When Vac_K (q = 0) in tetragonal K3O4Pt [I4/mmm, tetragonal] (K-rich) is calculated with DFT (r2SCAN), the formation energy is 3.61 eV.